First-principles data

## α-cristobalite SiO2(101) with 4.9 single silanols per nm², band of the symmetric Al-C stretch of CH3 bonded to Al (one mode per cell) at the reacting site after the step O-SiMe3* + AlMe3 → O-AlMe2* + SiMe4 (earlier: SiMe3(NMe2) binds at O-H and loses NMe2 as HNMe2), 1.6 nm² cell
DFT-PBEsol results
remark: such values missed their lab check in r2SCAN+rVV10; the product may have lower forms; less sure, as it couples to atoms that were held
harmonic wavenumber: 531 cm-1